DFT results

At the PBEsol level, hexagonal CoMoN2 [No. 186] shows an E_form of -0.24 eV per atom.
According to LDA, monoclinic KRbLaYTe3S [No. 6] has an E_form of -1.60 eV per atom.
According to r2SCAN, rhombohedral ordered In0.5Ga0.5Sb0.25As0.75 [No. 160] has an E_form of -0.35 eV per atom.
At the MS-B86bl level, cubic Ti2TaAl [No. 225] shows an E_form of -0.18 eV per atom.
According to HSE06, SrCdWMoO8 [I-4] has an E_form of -2.19 eV per atom.
According to rVV10, monoclinic SnPbS2 [No. 6] has an E_form of -0.64 eV per atom.
According to PET-OMat-S (machine-learned potential), tetragonal RbNaCdS2 [No. 119] has an E_form of -0.93 eV per atom.
According to LDA, tetragonal HfAg2 [No. 129] has an E_form of -0.08 eV per atom.
According to HSE06, rhombohedral mercury(II) hexafluorosilicate [No. 148] has an E_form of -2.64 eV per atom.
At the MACE-MPA-0 (machine-learned potential) level, W3MoSi2C6 [P3m1] shows an E_form of 0.25 eV per atom.
According to optB88-vdW, trigonal Sn3Pb3Si2 [No. 156] has an E_form of 0.30 eV per atom.
At the PET-OMat-S (machine-learned potential) level, tetragonal Sc3Ru2Zn [No. 123] shows an E_form of -0.53 eV per atom.